First-principles data

1. C12H18Br4 [Cc], selenium dopant on a bromine site, crystallographic site 4a located at 0.29, 0.46, 0.64: r2SCAN+rVV10 with HSE06 band edges E_ZPL (hole capture, initial charge -1) 2.81 eV, Franck–Condon shift for hole capture at charge -1 0.21 eV, average vibrational quantum for hole capture by a center of charge -1 84 meV, classical barrier height E_b for nonradiative h⁺ capture at q = -1 8.15 eV, peak emission energy E_em for hole capture at charge -1 (if radiative) 2.60 eV, free-to-bound emission linewidth at room temperature (hole capture in charge state -1) 0.32 eV
2. Cd8Te7Se [F-43m], indium dopant on a cadmium site, 16e (0.13, 0.13, 0.13): r2SCAN+rVV10 with HSE06 band edges (0/+) thermodynamic transition level above the valence band edge 1.38 eV, (0/+) thermodynamic transition level below the conduction band edge 0.01 eV
3. alpha-Al2O3 [R-3c], zinc–vacancy defect pair (Zn_Al–V_Al): HSE (remark: Zn_Al–v_Al(+2) can rearrange into a lower defect; Zn_Al–v_Al can rearrange into a lower defect; another spin is within 0.1 eV) net magnetic moment of the defect with charge +2 6 μB
4. HgCd2Se3 [Cc], neutral Hg vacancy, Hg-rich: r2SCAN+rVV10 defect formation energy 2.37 eV
5. BN [F-43m], O on N's site next to O on N's site: r²SCAN energy of the lowest-lying structure found with net charge +2 and pair distance 3.61 Å, referenced to the closest pair -0.21 eV
6. BiAuPd2 [Fm-3m], (111)-oriented surface, top layer Bi, then Pd and, on the other side, top layer Pd, then Au: r²SCAN mean specific surface energy 0.90 J m-2, mean surface stress (f_xx + f_yy)/2 (tension positive) 2.3 N/m
7. barylite-1O (Be2BaSi2O7), oxygen self-interstitial: r2SCAN with HSE06 band edges unpaired-spin count for q = +2 0.00, unpaired-spin count for q = +1 1, unpaired-spin count for q = 0 0.00, unpaired-spin count for q = -1 1, unpaired-spin count for q = -2 0.00
8. Ge5Te4Se [C2/m], (101)-oriented surface, top layer Ge5Te4Se, then Ge5Te4Se, from the bulk band edges: r2SCAN+rVV10 ionisation energy 4.07 eV
9. In1.5La0.5O3 [Ia-3], random alloy: r²SCAN enthalpy of formation -2.24 eV/atom
10. Sr2P4O12·6H2O [P-1], (100)-oriented surface, top layer OH2 (out of PO3H2), then Sr, O, 2 O, PO2 (out of PO3H2) and H, from the bulk band edges: HSE ionisation energy 8.11 eV
11. WHgO4 [C2/c], (111)-oriented surface, top layer O, then O and O, from the bulk band edges: HSE EA 4.51 eV
12. Sr4GaCN5 [P2_1/c], (001)-oriented surface, top layer a half layer of Sr, then a half layer of Sr, N, 2 N, Sr, SrGaCN, N, N, SrGaCN, Sr, 2 N, N and 2 Sr: r²SCAN surface energy γ 0.93 J m-2
13. HgCdS2 [Pna21], (010) surface, ending in HgCdS2 over HgCdS2: r2SCAN+rVV10 outward displacement of the outermost S atoms relative to the slab centre 0.11 Å, outward displacement of the outermost Hg atoms relative to the slab centre -0.22 Å, outward displacement of the outermost Cd atoms relative to the slab centre -0.60 Å
14. SnNiBr6 [P-31c]: r2SCAN+U+rVV10 net magnetic moment μ 0.00 μB/atom
15. monoclinic HfO2 [P2_1/c], niobium–yttrium defect pair (Nb_Hf–Y_Hf): HSE binding energy ((Nb_Hf–Y_Hf)^{+} formed from Nb_Hf^{+} + Y_Hf^{0}, energy cost of separating the pair) 0.15 eV, binding energy ((Nb_Hf–Y_Hf)^{0} formed from Nb_Hf^{+} + Y_Hf^{-}, energy cost of separating the pair) 0.34 eV, binding energy ((Nb_Hf–Y_Hf)^{-} formed from Nb_Hf^{0} + Y_Hf^{-}, energy cost of separating the pair) 0.07 eV, binding energy ((Nb_Hf–Y_Hf)^{2-} formed from Nb_Hf^{-} + Y_Hf^{-}, energy cost of separating the pair) -0.17 eV
16. Si2.278Ge0.722N4 [P6_3/m], random substitutional alloy: r²SCAN ΔH_mix 5.2 meV/atom, interaction parameter Ω 0.066 eV per shared site, density 3.78 g/cm3, relative volume of mixing ΔV_mix/V_Vegard -0.1 %
17. In0.889Ga0.111As [F-43m], random alloy: HSE computed band-gap energy 0.49 eV
18. Mg3BN3 [P4/mmm], (110)-oriented surface, top layer Mg3BN3, then Mg3BN3, from the bulk band edges: r²SCAN ionisation energy 3.49 eV
19. LiZn(CO3)(OH) [Pmn2_1], aluminum dopant on a zinc site: r2SCAN with HSE06 band edges (remark: further charges may be stable) free-to-bound emission linewidth at room temperature (hole capture in charge state 0) 1.24 eV
20. Cd0.875Pd0.125Se [P63mc], random alloy: r2SCAN+rVV10 (remark: The cell didn't keep the structure that is given, since its atoms moved up to 1.1 Å from their sites and it was strained by 9%, so its values are those of a distorted form) ΔH_mix 48.8 meV/atom, interaction parameter Ω 0.892 eV per shared site, density 5.91 g/cm3, relative volume of mixing ΔV_mix/V_Vegard -1.5 %
21. B2CS [I-42d], sulfur antisite on the boron site, growth conditions most conducive to defect formation: r2SCAN with HSE06 band edges midgap formation energy 6.41 eV
22. CrThS3 [Pnma], (001) surface, ending in Th over 2 S and, on the other side, ending in S over 2 Cr: r²SCAN mean specific surface energy 0.88 J m-2, mean surface stress (f_xx + f_yy)/2 (tension positive) 0.0 N/m
23. Cd2Hg2MgSe5 [I-4m2], (001)-oriented surface, top layer a half layer of Hg, then Se and Hg, from the bulk band edges: HSE EA 4.78 eV
24. wurtzite AlN, oxygen interstitial: HSE zero-phonon line (ZPL) for electron capture at q = +1 4.49 eV, lattice reorganization energy λ (e⁻ capture, initial q = +1) 1.33 eV, average phonon energy ⟨ħω⟩ for electron trapping at a defect of charge +1 80 meV, lower limit on the Huang–Rhys factor for electron capture by a center of charge +1 16.7, classical nonradiative multiphonon (NMP) barrier for electron capture in charge state +1 1.89 eV, free-to-bound emission peak (radiative electron capture, initial q = +1) 3.17 eV